SnAl5Sr5 [P-6m2, no. 187], neutral V_Sr center (16-fold site), 44-atom supercell, elemental reference states by DFT-r2SCAN -> defect formation enthalpy ΔHf 1.61 eV
Ti2N [P-3m1], neutral Ti vacancy, 27-atom cell, N-rich by DFT-r2SCAN -> defect formation enthalpy ΔHf 1.72 eV
CaB2S4 [Cc, no. 9], neutral B_S center (site 2 of 4), 42-atom supercell, elemental reference states by MACE-MPA-0 (machine-learned potential) -> defect formation enthalpy ΔHf 2.57 eV
Zn7CdSeTe7 [P1, no. 1], neutral Se_i center, 32-atom supercell, elemental reference states by r2SCAN+D3(BJ)+SOC (remark: doubtful: it includes the strain energy of another functional's geometry) -> defect formation enthalpy ΔHf 1.57 eV
Pd2Ta3 [I4/mmm, no. 139], neutral V_Ta center (next to 2 Pd and 12 Ta), palladium-rich, 25 atoms/cell by DFT (LDA) (remark: doubtful: it includes the strain energy of another functional's geometry) -> defect formation enthalpy ΔHf 3.36 eV
VTi3HfN5 [Cm, no. 8], neutral Va_Ti center (site 3 of 3), 30-atom supercell, elemental reference states by DFT-r2SCAN (remark: doubtful: the cells may be in different spin or electronic states, so their differences needn't come from the stated change) -> defect formation enthalpy ΔHf 2.17 eV
In3Ir2Sc3 [P-62m, no. 189], neutral Sc_Ir center, 24-atom supercell, elemental reference states by AM05 (remark: doubtful: it includes the strain energy of another functional's geometry) -> defect formation enthalpy ΔHf 1.62 eV
Al2ScLa [Fm-3m, no. 225], neutral V_La center, 32-atom supercell, elemental reference states by r2SCAN+SOC -> defect formation enthalpy ΔHf 0.82 eV
Al3SrSi [I4mm, no. 107], neutral V_Sr center, 45-atom supercell, elemental reference states by DFT-PBEsol -> defect formation enthalpy ΔHf 2.42 eV
Sn3HfS5Se3 [Pm, no. 6], neutral Se_S center (site 5 of 5), 36-atom supercell, elemental reference states by rVV10 -> defect formation enthalpy ΔHf 0.31 eV
Ga3PdSr2 [P-6m2, no. 187], neutral Pd_i center, 24-atom supercell, elemental reference states by DFT-r2SCAN -> defect formation enthalpy ΔHf 0.41 eV
Al2HfMg [P4/mmm, no. 123], neutral Mg_Hf center, 32-atom supercell, elemental reference states by MACE-MPA-0 (machine-learned potential) -> defect formation enthalpy ΔHf 1.39 eV
Zn8STe7 [R3m, no. 160], neutral V_Te center (site 6 of 7), 48-atom supercell, elemental reference states by DFT (LDA) (remark: doubtful: it includes the strain energy of another functional's geometry) -> defect formation enthalpy ΔHf 3.46 eV
In5Al3N8 [Pm], neutral In-on-Al antisite (site 2 of 2), 32-atom cell, from the pure elements by DFT-PBEsol -> defect formation enthalpy ΔHf 3.21 eV
PdIr2Ti3 [P4/mmm, no. 123], neutral V_Ir center, 24-atom supercell, elemental reference states by PET-OMAD-S (machine-learned potential) -> defect formation enthalpy ΔHf 2.81 eV
TaSn2 [P3112], neutral Sn vacancy, 27-atom cell, Ta-rich by MACE-MPA-0 (machine-learned potential) -> defect formation enthalpy ΔHf 1.06 eV